Simulation summary

According to OFR2, Lu3AlN (No. 221) has a V/N of 19.2 Å³/atom.
According to r²SCAN, Ca2Au2PSb (No. 156) (remark: without LO-TO splitting) has an ω_max(Γ) of 200 cm^-1.
According to GGA-PBEsol, ZnScInSSe3 (No. 1) has a V/N of 25.9 Å³/atom.
According to GGA-PBEsol, HfRu2TiO8 (No. 65) has a lowest zone-centre optic mode frequency (negative when imaginary) of 92.45 cm^-1.